According to r2SCAN, monoclinic ordered Cs1.5KNa0.5As in C2/m has an enthalpy of formation of -0.35 eV atom⁻¹.

At the r²SCAN+D3(BJ) level, monoclinic TiGeO4 in C2/m shows an enthalpy of formation of -2.55 eV atom⁻¹.

According to MACE-MPA-0 (machine-learned potential), tetragonal YNi2Zn4 in P4_2/mnm has an enthalpy of formation of -0.33 eV atom⁻¹.

According to r2SCAN, rhombohedral MgCr5TeSe7 in R3m has an enthalpy of formation of -0.83 eV atom⁻¹.